Relaxed structures from a DFT study of these cases:
- interstitial N in NiAl (Pm-3m)
- off-center N on Ni's site in NiAl (Pm-3m)
- N at a vacancy of Ni near Ni on Al's site in NiAl (Pm-3m)

They can include metastable forms and reference structures, such as a clean host or a free molecule. Learned potentials proposed many of the starting structures, and made any amorphous part.

A periodic cell (Al108NNi108), relaxed in r2SCAN:
217
Lattice="8.5921 8.5921 8.5921 -8.5921 8.5921 -8.5921 -8.5921 -8.5921 8.5921" pbc="T T T"
Al -7.193 7.193 -7.16
Ni -8.592 5.706 -5.697
Ni -5.761 5.761 -5.727
Ni -5.706 8.592 -5.697
Al -10.025 4.293 -4.279
Al -7.159 4.293 -4.279
Al -4.31 4.31 -4.307
Al -4.293 7.159 -4.279
Al -4.293 10.025 -4.279
Al -7.123 7.123 -4.214
Ni -11.458 2.866 -2.864
Ni -8.592 2.862 -2.85
Ni -5.726 2.866 -2.864
Ni -2.866 5.726 -2.864
Ni -2.862 8.592 -2.85
Ni -2.866 11.458 -2.864
Ni -8.592 5.699 -2.823
Ni -5.711 5.711 -2.827
Ni -5.699 8.592 -2.823
Al -10.033 4.282 -1.413
Al -7.151 4.282 -1.413
Al -4.282 4.282 -1.421
Al -7.15 7.15 -1.403
Al -4.282 7.151 -1.413
Al -4.282 10.033 -1.413
Ni -8.592 0 -0.001
Ni -11.471 2.848 0.006
Ni -5.713 2.848 0.006
Ni -2.832 2.832 -0.001
Ni -8.592 2.854 0.007
Ni -8.592 5.711 0.013
Ni -5.713 5.713 0.016
Ni -2.848 5.713 0.006
Ni -5.711 8.592 0.013
Ni -2.854 8.592 0.007
Ni 0 8.592 -0.001
Ni -2.848 11.471 0.006
Al -12.902 -1.417 1.432
Al -10.027 -1.425 1.432
Al -7.157 -1.425 1.432
Al -4.283 -1.417 1.432
Al -1.399 -1.399 1.432
N 0 0 1.432
Al -12.902 1.417 1.432
Al -10.027 1.425 1.432
Al -7.157 1.425 1.432
Al -4.283 1.417 1.432
Al -1.399 1.399 1.432
Al 1.399 1.399 1.432
Al -10.033 4.281 1.432
Al -7.151 4.281 1.432
Al -4.274 4.274 1.432
Al -1.417 4.283 1.432
Al 1.417 4.283 1.432
Al -7.161 7.161 1.432
Al -4.281 7.151 1.432
Al -1.425 7.157 1.432
Al 1.425 7.157 1.432
Al -4.281 10.033 1.432
Al -1.425 10.027 1.432
Al 1.425 10.027 1.432
Al -1.417 12.902 1.432
Al 1.417 12.902 1.432
Ni -5.713 5.713 2.848
Ni -8.592 -2.854 2.857
Ni -11.471 -2.848 2.858
Ni -5.713 -2.848 2.858
Ni -2.832 -2.832 2.865
Ni -11.464 0 2.869
Ni -8.592 0 2.865
Ni -5.721 0 2.869
Ni -2.886 0 2.895
Ni -11.471 2.848 2.858
Ni -5.713 2.848 2.858
Ni -2.832 2.832 2.865
Ni 2.832 2.832 2.865
Ni -8.592 2.854 2.857
Ni 0 2.886 2.895
Ni -8.592 5.711 2.851
Ni -2.848 5.713 2.858
Ni 0 5.721 2.869
Ni 2.848 5.713 2.858
Ni -5.711 8.592 2.851
Ni -2.854 8.592 2.857
Ni 0 8.592 2.865
Ni 2.854 8.592 2.857
Ni -2.848 11.471 2.858
Ni 0 11.464 2.869
Ni 2.848 11.471 2.858
Ni 0 0 3.28
Al -4.282 -4.282 4.285
Al -10.027 -1.428 4.296
Al -7.157 -1.428 4.296
Al -4.299 -1.433 4.313
Al -10.027 1.428 4.296
Al -7.157 1.428 4.296
Al -4.299 1.433 4.313
Al -10.033 4.282 4.277
Al -7.151 4.282 4.277
Al -4.282 4.282 4.285
Al -1.433 4.299 4.313
Al 1.433 4.299 4.313
Al 4.282 4.282 4.285
Al -7.15 7.15 4.267
Al -4.282 7.151 4.277
Al -1.428 7.157 4.296
Al 1.428 7.157 4.296
Al -4.282 10.033 4.277
Al -1.428 10.027 4.296
Al 1.428 10.027 4.296
Al -1.47 -1.47 4.378
Al -1.47 1.47 4.378
Al 1.47 1.47 4.378
Ni -8.592 -2.862 5.714
Ni -5.726 -2.866 5.728
Ni -8.592 0 5.728
Ni -5.73 0 5.742
Ni -8.592 2.862 5.714
Ni -5.726 2.866 5.728
Ni -8.592 5.699 5.687
Ni -5.711 5.711 5.692
Ni -2.866 5.726 5.728
Ni 0 5.73 5.742
Ni 2.866 5.726 5.728
Ni -5.699 8.592 5.687
Ni -2.862 8.592 5.714
Ni 0 8.592 5.728
Ni 2.862 8.592 5.714
Ni -2.881 -2.881 5.765
Ni -2.894 0 5.77
Ni 0 0 5.777
Ni -2.881 2.881 5.765
Ni 0 2.894 5.77
Ni 2.881 2.881 5.765
Al -10.025 -4.293 7.143
Al -7.159 -4.293 7.143
Al -10.025 4.293 7.143
Al -7.159 4.293 7.143
Al -7.123 7.123 7.078
Al -4.293 7.159 7.143
Al 4.293 7.159 7.143
Al -4.293 10.025 7.143
Al 4.293 10.025 7.143
Al -4.31 -4.31 7.171
Al -10.02 -1.435 7.16
Al -7.164 -1.435 7.16
Al -4.31 -1.441 7.179
Al -1.442 -1.442 7.189
Al -10.02 1.435 7.16
Al -7.164 1.435 7.16
Al -4.31 1.441 7.179
Al -1.442 1.442 7.189
Al 1.442 1.442 7.189
Al -4.31 4.31 7.171
Al -1.441 4.31 7.179
Al 1.441 4.31 7.179
Al 4.31 4.31 7.171
Al -1.435 7.164 7.16
Al 1.435 7.164 7.16
Al -1.435 10.02 7.16
Al 1.435 10.02 7.16
Ni -5.761 -5.761 8.591
Ni -8.592 -5.706 8.561
Ni -8.592 -2.871 8.588
Ni -5.744 -2.879 8.598
Ni -2.879 -2.879 8.609
Ni -5.738 0 8.599
Ni -2.881 0 8.605
Ni 0 0 8.567
Ni -8.592 2.871 8.588
Ni -5.744 2.879 8.598
Ni -2.879 2.879 8.609
Ni 0 2.881 8.605
Ni 2.879 2.879 8.609
Ni -8.592 5.706 8.561
Ni -2.879 5.744 8.598
Ni 0 5.738 8.599
Ni 2.879 5.744 8.598
Ni -5.761 5.761 8.591
Ni 5.761 5.761 8.591
Ni -5.706 8.592 8.561
Ni -2.871 8.592 8.588
Ni 2.871 8.592 8.588
Ni 5.706 8.592 8.561
Al -4.318 -4.318 10.024
Al -4.311 -1.441 10.024
Al -1.431 -1.431 10.024
Al -4.311 1.441 10.024
Al -1.431 1.431 10.024
Al 1.431 1.431 10.024
Al -4.318 4.318 10.024
Al -1.441 4.311 10.024
Al 1.441 4.311 10.024
Al 4.318 4.318 10.024
Ni -2.879 -2.879 11.44
Ni -2.881 0 11.443
Ni -2.879 2.879 11.44
Ni 0 2.881 11.443
Ni 2.879 2.879 11.44
Ni 0 0 11.481
Al -4.31 -1.441 12.869
Al -1.442 -1.442 12.859
Al -4.31 1.441 12.869
Al -1.442 1.442 12.859
Al 1.442 1.442 12.859
Al -1.441 4.31 12.869
Al 1.441 4.31 12.869
Ni -2.881 -2.881 14.284
Ni -2.894 0 14.279
Ni 0 0 14.272
Ni -2.881 2.881 14.284
Ni 0 2.894 14.279
Ni 2.881 2.881 14.284
Al -1.47 -1.47 15.67
Al -1.47 1.47 15.67
Al 1.47 1.47 15.67
Ni 0 0 16.768

A periodic cell (Al108NNi108), relaxed in r2SCAN:
217
Lattice="8.5921 8.5921 8.5921 -8.5921 8.5921 -8.5921 -8.5921 -8.5921 8.5921" pbc="T T T"
Ni -8.592 5.752 -5.75
Al -10.018 4.31 -4.31
Al -7.166 4.31 -4.31
Al -4.296 4.296 -4.297
Al -7.158 7.177 -4.313
Al -7.108 10.024 -4.283
Ni -14.297 2.871 -2.864
Ni -2.887 2.871 -2.864
Ni -8.592 5.746 -2.882
Ni -5.739 5.74 -2.875
Ni -2.853 5.717 -2.853
Ni -5.705 8.586 -2.864
Ni -5.705 11.463 -2.864
Al -12.858 4.313 -1.449
Al -10.01 4.309 -1.445
Al -7.174 4.309 -1.445
Al -4.326 4.313 -1.449
Al -1.434 4.279 -1.415
Al -1.426 7.146 -1.418
Al -7.166 7.174 -1.446
Al -4.296 7.161 -1.431
Al -7.153 10.024 -1.441
Al -4.287 10.024 -1.428
Al -1.426 10.024 -1.417
Al -1.426 12.902 -1.418
Ni 0 0.014 0.014
Ni 0 2.85 0.014
Ni -14.24 2.891 -0.027
Ni -11.431 2.88 -0.016
Ni -8.592 2.872 -0.008
Ni -5.753 2.88 -0.016
Ni -2.944 2.891 -0.027
Ni -11.435 5.744 -0.007
Ni -8.592 5.747 -0.005
Ni -5.749 5.744 -0.007
Ni -2.887 5.728 -0.006
Ni 0 5.705 0.022
Ni -5.73 8.595 -0.007
Ni -2.862 8.585 0.002
Ni 0 8.582 0.012
Ni -2.862 11.463 0.002
Ni 0 11.466 0.012
Ni 0 14.344 0.022
Al -15.395 1.432 1.432
Al -12.776 1.432 1.432
Al -10.003 1.432 1.432
Al -7.181 1.432 1.432
Al -4.408 1.432 1.432
Al -1.79 1.432 1.432
N 0 1.432 1.432
Al -12.849 4.313 1.432
Al -10.011 4.307 1.432
Al -7.173 4.307 1.432
Al -4.335 4.313 1.432
Al -1.484 4.309 1.432
Al -7.166 7.175 1.432
Al -4.306 7.164 1.432
Al -1.439 7.151 1.432
Al -4.296 10.024 1.432
Al -1.433 10.024 1.432
Al 1.433 10.024 1.432
Al -1.439 12.897 1.432
Ni 0 0.014 2.85
Ni 0 2.85 2.85
Ni 0 5.705 2.842
Ni -14.297 -2.864 2.871
Ni -2.887 -2.864 2.871
Ni -14.24 -0.027 2.891
Ni -11.431 -0.016 2.88
Ni -8.592 -0.008 2.872
Ni -5.753 -0.016 2.88
Ni -2.944 -0.027 2.891
Ni -14.24 2.891 2.891
Ni -11.431 2.88 2.88
Ni -8.592 2.872 2.872
Ni -5.753 2.88 2.88
Ni -2.944 2.891 2.891
Ni -11.435 5.744 2.871
Ni -8.592 5.747 2.869
Ni -5.749 5.744 2.871
Ni -2.887 5.728 2.871
Ni -5.73 8.595 2.871
Ni -2.862 8.585 2.862
Ni 0 8.582 2.852
Ni 2.862 8.585 2.862
Ni -2.862 11.463 2.862
Ni 0 11.466 2.852
Ni 2.862 11.463 2.862
Al -10.018 -4.31 4.31
Al -7.166 -4.31 4.31
Al -4.296 -4.297 4.296
Al -12.858 -1.449 4.313
Al -10.01 -1.445 4.309
Al -7.174 -1.445 4.309
Al -4.326 -1.449 4.313
Al -1.434 -1.415 4.279
Al -12.849 1.432 4.313
Al -10.011 1.432 4.307
Al -7.173 1.432 4.307
Al -4.335 1.432 4.313
Al -1.484 1.432 4.309
Al -12.858 4.313 4.313
Al -10.01 4.309 4.309
Al -7.174 4.309 4.309
Al -4.326 4.313 4.313
Al -1.434 4.279 4.279
Al 1.434 4.279 4.279
Al -1.426 7.146 4.282
Al 1.426 7.146 4.282
Al -7.166 7.174 4.31
Al -4.296 7.161 4.296
Al 4.296 7.161 4.296
Al -7.153 10.024 4.305
Al -4.287 10.024 4.292
Al -1.426 10.024 4.281
Al 1.426 10.024 4.281
Al 4.287 10.024 4.292
Ni -8.592 -2.882 5.746
Ni -5.739 -2.875 5.74
Ni -2.853 -2.853 5.717
Ni -11.435 -0.007 5.744
Ni -8.592 -0.005 5.747
Ni -5.749 -0.007 5.744
Ni -2.887 -0.006 5.728
Ni 0 0.022 5.705
Ni 0 2.842 5.705
Ni -11.435 2.871 5.744
Ni -8.592 2.869 5.747
Ni -5.749 2.871 5.744
Ni -2.887 2.871 5.728
Ni -8.592 5.746 5.746
Ni -5.739 5.74 5.74
Ni -2.853 5.717 5.717
Ni 0 5.71 5.71
Ni 2.853 5.717 5.717
Ni 5.739 5.74 5.74
Ni -5.705 8.586 5.728
Ni -2.843 8.585 5.712
Ni 0 8.587 5.71
Ni 2.843 8.585 5.712
Ni 5.705 8.586 5.728
Ni -2.843 11.463 5.712
Ni 0 11.461 5.71
Ni 2.843 11.463 5.712
Ni -8.592 -5.75 5.752
Al -1.426 -1.418 7.146
Al -1.426 4.282 7.146
Al 1.426 4.282 7.146
Al -4.266 7.144 7.144
Al -1.418 7.147 7.147
Al 1.418 7.147 7.147
Al 4.266 7.144 7.144
Al -7.108 10.024 7.147
Al -4.257 10.024 7.144
Al -1.419 10.024 7.149
Al 1.419 10.024 7.149
Al 4.257 10.024 7.144
Al 7.108 10.024 7.147
Al -7.158 -4.313 7.177
Al -7.166 -1.446 7.174
Al -4.296 -1.431 7.161
Al -7.166 1.432 7.175
Al -4.306 1.432 7.164
Al -1.439 1.432 7.151
Al -7.166 4.31 7.174
Al -4.296 4.296 7.161
Al 4.296 4.296 7.161
Al -7.158 7.177 7.177
Al 7.158 7.177 7.177
Ni -5.705 -2.864 8.586
Ni -5.73 -0.007 8.595
Ni -2.862 0.002 8.585
Ni 0 0.012 8.582
Ni -5.73 2.871 8.595
Ni -2.862 2.862 8.585
Ni 0 2.852 8.582
Ni 2.862 2.862 8.585
Ni -5.705 5.728 8.586
Ni -2.843 5.712 8.585
Ni 0 5.71 8.587
Ni 2.843 5.712 8.585
Ni 5.705 5.728 8.586
Ni -5.648 8.565 8.565
Ni -2.839 8.576 8.576
Ni 0 8.584 8.584
Ni 2.839 8.576 8.576
Ni 5.648 8.565 8.565
Al -7.108 -4.283 10.024
Al -7.153 -1.441 10.024
Al -4.287 -1.428 10.024
Al -1.426 -1.417 10.024
Al -4.296 1.432 10.024
Al -1.433 1.432 10.024
Al 1.433 1.432 10.024
Al -7.153 4.305 10.024
Al -4.287 4.292 10.024
Al -1.426 4.281 10.024
Al 1.426 4.281 10.024
Al 4.287 4.292 10.024
Al -7.108 7.147 10.024
Al -4.257 7.144 10.024
Al -1.419 7.149 10.024
Al 1.419 7.149 10.024
Al 4.257 7.144 10.024
Al 7.108 7.147 10.024
Ni -5.705 -2.864 11.463
Ni -2.862 0.002 11.463
Ni 0 0.012 11.466
Ni -2.862 2.862 11.463
Ni 0 2.852 11.466
Ni 2.862 2.862 11.463
Ni -2.843 5.712 11.463
Ni 0 5.71 11.461
Ni 2.843 5.712 11.463
Al -1.426 -1.418 12.902
Al -1.439 1.432 12.897
Ni 0 0.022 14.344

A periodic cell (Al108NNi107), relaxed in r2SCAN:
216
Lattice="8.5921 8.5921 8.5921 -8.5921 8.5921 -8.5921 -8.5921 -8.5921 8.5921" pbc="T T T"
Ni -5.778 8.588 -5.778
Ni -8.592 8.561 -5.642
Al -10.034 7.141 -4.288
Al -7.151 7.141 -4.288
Al -4.31 7.167 -4.31
Al -4.317 10.019 -4.317
Al -4.304 12.878 -4.304
Ni -11.462 2.859 -2.858
Ni -8.592 2.861 -2.862
Ni -5.722 2.859 -2.858
Ni -11.46 5.722 -2.864
Ni -8.592 5.716 -2.864
Ni -5.724 5.722 -2.864
Ni -2.876 5.748 -2.876
Ni -8.592 8.586 -2.875
Ni -5.735 8.595 -2.872
Ni -2.875 8.599 -2.875
Ni -2.874 11.443 -2.874
Ni -2.861 14.308 -2.861
Ni -2.826 2.845 -2.826
Al -1.46 4.344 -1.46
Al -12.889 1.435 -1.426
Al -10.024 1.43 -1.428
Al -7.161 1.43 -1.428
Al -4.295 1.435 -1.426
Al -1.369 1.378 -1.369
Al -10.026 4.294 -1.433
Al -7.158 4.294 -1.433
Al -4.295 4.299 -1.434
Al -10.023 7.158 -1.432
Al -7.162 7.158 -1.432
Al -4.305 7.168 -1.439
Al -1.438 7.172 -1.438
Al -4.303 10.023 -1.437
Al -1.431 10.019 -1.431
Al -4.295 12.881 -1.434
Al -1.438 12.872 -1.438
Al -1.41 15.744 -1.41
N 0 1.255 0
Ni -14.311 2.867 0
Ni -11.455 2.869 0
Ni -8.592 2.868 0
Ni -5.729 2.869 0
Ni -2.873 2.867 0
Ni 0 3.169 0
Ni -8.592 5.723 0
Ni -5.727 5.732 0
Ni 0 5.732 0
Ni -2.887 5.751 0
Ni -8.592 8.587 0
Ni -5.73 8.594 0
Ni -2.876 8.595 0
Ni 0 8.565 0
Ni -2.87 11.446 0
Ni 0 11.47 0
Ni -2.856 14.322 0
Ni 0 14.289 0
Al -12.889 1.435 1.426
Al -10.024 1.43 1.428
Al -7.161 1.43 1.428
Al -4.295 1.435 1.426
Al -1.369 1.378 1.369
Al 1.369 1.378 1.369
Al -10.026 4.294 1.433
Al -7.158 4.294 1.433
Al -4.295 4.299 1.434
Al -10.023 7.158 1.432
Al -7.162 7.158 1.432
Al -4.305 7.168 1.439
Al -1.438 7.172 1.438
Al 1.438 7.172 1.438
Al -4.303 10.023 1.437
Al -1.431 10.019 1.431
Al 1.431 10.019 1.431
Al -4.295 12.881 1.434
Al -1.438 12.872 1.438
Al 1.438 12.872 1.438
Al -1.41 15.744 1.41
Al 1.41 15.744 1.41
Al -1.46 4.344 1.46
Al 1.46 4.344 1.46
Ni -2.814 -0.004 2.814
Ni -2.826 2.845 2.826
Ni 2.826 2.845 2.826
Ni -8.592 -2.86 2.865
Ni -11.464 0.003 2.857
Ni -8.592 0.002 2.862
Ni -5.721 0.003 2.857
Ni -11.462 2.859 2.858
Ni -8.592 2.861 2.862
Ni -5.722 2.859 2.858
Ni 0 2.867 2.873
Ni -11.46 5.722 2.864
Ni -8.592 5.716 2.864
Ni -5.724 5.722 2.864
Ni -2.876 5.748 2.876
Ni 2.876 5.748 2.876
Ni 0 5.751 2.887
Ni -8.592 8.586 2.875
Ni -5.735 8.595 2.872
Ni -2.875 8.599 2.875
Ni 0 8.595 2.876
Ni 2.875 8.599 2.875
Ni -2.874 11.443 2.874
Ni 0 11.446 2.87
Ni 2.874 11.443 2.874
Ni -2.861 14.308 2.861
Ni 0 14.322 2.856
Ni 2.861 14.308 2.861
Al -10.026 -4.293 4.297
Al -7.158 -4.293 4.297
Al -10.031 -1.424 4.287
Al -7.153 -1.424 4.287
Al -4.282 -1.425 4.282
Al -10.029 1.431 4.289
Al -7.155 1.431 4.289
Al -4.276 1.427 4.276
Al -1.426 1.435 4.295
Al 1.426 1.435 4.295
Al -10.026 4.289 4.297
Al -7.159 4.289 4.297
Al -4.288 4.286 4.288
Al -1.434 4.299 4.295
Al 1.434 4.299 4.295
Al -10.034 7.141 4.288
Al -7.151 7.141 4.288
Al -4.31 7.167 4.31
Al -1.439 7.168 4.305
Al 1.439 7.168 4.305
Al 4.31 7.167 4.31
Al -4.317 10.019 4.317
Al -1.437 10.023 4.303
Al 1.437 10.023 4.303
Al 4.317 10.019 4.317
Al -4.304 12.878 4.304
Al -1.434 12.881 4.295
Al 1.434 12.881 4.295
Al 4.304 12.878 4.304
Ni -8.592 8.561 5.642
Ni -8.592 -2.841 5.706
Ni -5.716 -2.844 5.716
Ni -8.592 0.003 5.716
Ni -5.717 0.007 5.717
Ni -2.857 0.003 5.721
Ni -8.592 2.854 5.723
Ni -5.719 2.851 5.719
Ni -2.858 2.859 5.722
Ni 0 2.869 5.729
Ni 2.858 2.859 5.722
Ni -8.592 5.73 5.736
Ni -5.731 5.716 5.731
Ni -2.864 5.722 5.724
Ni 0 5.732 5.727
Ni 2.864 5.722 5.724
Ni -2.872 8.595 5.735
Ni 0 8.594 5.73
Ni 2.872 8.595 5.735
Ni -5.766 -5.747 5.766
Ni -5.778 8.588 5.778
Ni 5.778 8.588 5.778
Al -7.133 -4.248 7.133
Al -7.223 -7.214 7.223
Al -4.297 -4.293 7.158
Al -7.154 -1.42 7.154
Al -4.287 -1.424 7.153
Al -7.161 1.427 7.161
Al -4.289 1.431 7.155
Al -1.428 1.43 7.161
Al 1.428 1.43 7.161
Al -7.154 4.28 7.154
Al -4.297 4.289 7.159
Al -1.433 4.294 7.158
Al 1.433 4.294 7.158
Al -4.288 7.141 7.151
Al 4.288 7.141 7.151
Al -7.182 7.152 7.182
Al -1.432 7.158 7.162
Al 1.432 7.158 7.162
Ni -2.865 -2.86 8.592
Ni -5.706 -2.841 8.592
Ni -5.716 0.003 8.592
Ni -2.862 0.002 8.592
Ni -5.723 2.854 8.592
Ni -2.862 2.861 8.592
Ni 0 2.868 8.592
Ni 2.862 2.861 8.592
Ni -5.736 5.73 8.592
Ni -2.864 5.716 8.592
Ni 0 5.723 8.592
Ni 2.864 5.716 8.592
Ni -5.642 8.561 8.592
Ni -2.875 8.586 8.592
Ni 0 8.587 8.592
Ni 2.875 8.586 8.592
Ni 5.642 8.561 8.592
Al -4.297 -4.293 10.026
Al -4.287 -1.424 10.031
Al -4.289 1.431 10.029
Al -1.428 1.43 10.024
Al 1.428 1.43 10.024
Al -4.297 4.289 10.026
Al -1.433 4.294 10.026
Al 1.433 4.294 10.026
Al -4.288 7.141 10.034
Al 4.288 7.141 10.034
Al -1.432 7.158 10.023
Al 1.432 7.158 10.023
Ni -2.857 0.003 11.464
Ni -2.858 2.859 11.462
Ni 0 2.869 11.455
Ni 2.858 2.859 11.462
Ni -2.864 5.722 11.46
Ni 2.864 5.722 11.46
Al -1.426 1.435 12.889
Al 1.426 1.435 12.889
Ni 0 2.867 14.311

A periodic cell (Al107NNi108), relaxed in r2SCAN:
216
Lattice="8.5921 8.5921 8.5921 -8.5921 8.5921 -8.5921 -8.5921 -8.5921 8.5921" pbc="T T T"
Al -7.198 7.236 -7.053
Ni -5.749 5.753 -5.701
Ni -5.631 8.545 -5.626
Al -10.026 4.297 -4.287
Al -7.157 4.293 -4.274
Al -4.302 4.302 -4.292
Al -7.19 7.189 -4.278
Al -4.281 7.142 -4.249
Al -4.29 10.029 -4.247
Ni -8.601 2.86 -2.855
Ni -5.717 2.858 -2.854
Ni -8.601 5.736 -2.859
Ni -5.729 5.718 -2.842
Ni -2.849 5.713 -2.845
Ni -5.744 8.586 -2.833
Ni -2.847 8.586 -2.834
Ni -2.851 11.464 -2.84
Al -10.038 1.433 -1.433
Al -7.158 1.433 -1.428
Al -4.276 1.43 -1.428
Al -10.04 4.285 -1.426
Al -7.164 4.284 -1.426
Al -4.276 4.277 -1.419
Al -7.156 7.14 -1.406
Al -4.286 7.149 -1.417
Al -4.287 10.022 -1.416
Ni -11.487 0.024 0.007
Ni -8.604 0.013 0.003
Ni -5.713 0.014 0.004
Ni -2.815 0.026 0.031
Ni -14.375 0.054 0.048
Ni -11.486 2.839 0.007
Ni -2.819 2.827 0.023
Ni -8.602 2.852 0.004
Ni -5.717 2.852 0.004
Ni -8.601 5.702 0.006
Ni -5.717 5.701 0.007
Ni -2.842 5.707 0.002
Ni -5.718 8.583 0.007
Ni -2.841 8.586 0.003
Ni -2.845 11.462 0.002
Ni 0.026 14.369 0.031
Al -12.904 -1.419 1.44
Al -10.04 -1.416 1.433
Al -7.159 -1.414 1.431
Al -4.281 -1.421 1.427
Al -10.038 1.43 1.444
Al -7.159 1.43 1.439
Al -4.281 1.436 1.44
Al -10.044 4.277 1.431
Al -7.159 4.277 1.43
Al -4.273 4.274 1.435
Al -1.419 4.28 1.44
Al -7.16 7.14 1.422
Al -4.278 7.143 1.421
Al -1.416 7.144 1.433
Al 1.43 7.147 1.444
Al -4.278 10.025 1.421
Al -1.414 10.025 1.431
Al 1.43 10.025 1.439
Al -1.421 12.903 1.427
Al 1.436 12.903 1.44
Al -1.392 -1.392 1.466
Al -12.905 1.427 1.494
Al -1.356 1.394 1.54
Al 1.427 4.28 1.494
Ni 1.221 1.221 1.816
Ni -8.599 -2.848 2.848
Ni -5.719 -2.847 2.848
Ni -8.601 5.706 2.846
Ni -5.718 5.709 2.848
Ni -5.71 8.576 2.831
Ni -2.848 8.585 2.848
Ni -2.847 11.465 2.848
Ni -11.467 -2.854 2.862
Ni -2.832 -2.832 2.866
Ni -11.471 -0.004 2.895
Ni -8.602 0.003 2.868
Ni -5.703 0.003 2.868
Ni -2.89 0.002 2.886
Ni -2.84 2.843 2.891
Ni -11.466 2.862 2.887
Ni -8.601 2.861 2.866
Ni -5.714 2.86 2.867
Ni 2.858 2.858 2.907
Ni -2.854 5.717 2.862
Ni -0.004 5.713 2.895
Ni 2.862 5.718 2.887
Ni 0.003 8.582 2.868
Ni 2.861 8.583 2.866
Ni 0.003 11.482 2.868
Ni 2.86 11.47 2.867
Ni 0.002 14.294 2.886
Ni -0.047 2.961 2.966
Al -10.024 -1.431 4.303
Al -7.159 -1.429 4.291
Al -4.295 -1.434 4.306
Al -1.395 -1.395 4.284
Al -10.021 1.431 4.312
Al -7.159 1.431 4.3
Al -4.299 1.435 4.318
Al -1.403 1.402 4.314
Al 1.395 1.395 4.289
Al -10.03 4.291 4.298
Al -7.158 4.292 4.29
Al -4.29 4.29 4.3
Al -1.45 4.311 4.343
Al 1.437 4.302 4.346
Al 4.285 4.285 4.315
Al -7.163 7.145 4.257
Al -4.282 7.145 4.27
Al -1.431 7.161 4.303
Al 1.431 7.163 4.312
Al 4.291 7.155 4.298
Al -4.28 10.025 4.258
Al -1.429 10.025 4.291
Al 1.431 10.025 4.3
Ni -5.706 8.57 5.645
Ni -8.597 -2.871 5.713
Ni -5.724 -2.871 5.714
Ni -2.863 -2.863 5.73
Ni -8.587 -0.008 5.738
Ni -5.732 -0.009 5.737
Ni -2.856 -0.009 5.733
Ni -8.587 2.875 5.735
Ni -5.734 2.875 5.739
Ni -8.6 5.727 5.705
Ni -5.72 5.732 5.708
Ni -2.879 5.743 5.747
Ni 5.729 5.729 5.732
Ni -2.871 8.587 5.713
Ni -0.008 8.597 5.738
Ni 2.875 8.598 5.735
Ni -2.871 11.46 5.714
Ni -0.009 -0.009 5.815
Ni -0.006 2.848 5.759
Ni -2.874 2.863 5.75
Ni 2.853 2.853 5.755
Ni -0.006 5.746 5.758
Ni 2.872 5.741 5.752
Al -7.161 -4.295 7.119
Al -7.157 7.146 7.109
Al -4.295 10.023 7.119
Al -9.995 -4.329 7.173
Al -4.322 -4.322 7.166
Al -1.452 -1.452 7.181
Al -10.008 -1.45 7.171
Al -7.159 -1.446 7.159
Al -4.307 -1.448 7.166
Al -10.008 1.435 7.171
Al -7.16 1.434 7.164
Al -4.308 1.429 7.166
Al -1.452 1.436 7.186
Al 1.433 1.433 7.183
Al -10.007 4.317 7.173
Al -7.162 4.316 7.164
Al -4.315 4.316 7.173
Al -1.444 4.306 7.175
Al 1.43 4.305 7.177
Al 4.304 4.304 7.172
Al -4.329 7.189 7.173
Al -1.45 7.177 7.171
Al 1.435 7.176 7.171
Al 4.317 7.177 7.173
N -7.17 -7.17 8.65
Ni -8.538 -5.783 8.64
Ni -5.791 -5.791 8.637
Ni -8.568 -2.894 8.599
Ni -5.753 -2.894 8.599
Ni -2.892 -2.892 8.598
Ni -8.579 -0.011 8.595
Ni -5.74 -0.01 8.596
Ni -2.89 -0.009 8.598
Ni -0.012 -0.012 8.592
Ni -8.578 2.879 8.596
Ni -5.74 2.875 8.596
Ni -2.891 2.875 8.599
Ni -0.009 2.874 8.599
Ni 2.873 2.873 8.601
Ni -2.885 5.75 8.594
Ni 2.87 5.747 8.594
Ni -5.765 5.773 8.615
Ni -0.006 5.751 8.595
Ni 5.75 5.75 8.599
Al -4.325 -4.325 10.034
Al -4.315 -1.452 10.023
Al -1.453 -1.453 10.014
Al -4.315 1.434 10.023
Al -1.452 1.433 10.014
Al 1.432 1.432 10.006
Al -4.318 4.32 10.027
Al -1.449 4.314 10.013
Al 1.433 4.314 10.014
Al 4.316 4.316 10.018
Ni -2.886 -0.009 11.438
Ni -0.019 -0.019 11.415
Ni -2.883 2.874 11.44
Ni -0.016 2.882 11.423
Ni 2.881 2.881 11.426
Ni -2.883 -2.883 11.454
Al -1.447 1.429 12.849
Al 1.428 1.428 12.78
Al -1.449 -1.449 12.86
Al -4.3 1.434 12.882
Al -1.447 4.311 12.862
Al 1.433 4.312 12.85
Al 4.315 4.315 12.862
Ni -0.022 2.886 14.237
Ni 2.885 2.885 14.241
Ni -2.865 -0.008 14.297
Ni -0.027 -0.027 14.257
Ni -2.86 2.872 14.3
Al 1.432 1.432 15.417
Al -1.422 -1.422 15.75
Al -1.446 1.435 15.702
Ni 0.021 0.021 17.14
